First-principles data

| crystal | symmetry | functional | calculated band gap [eV] |
|---|---|---|---|
| Y3AsO6 | R-3 | vdW-DF2 | 2.9 |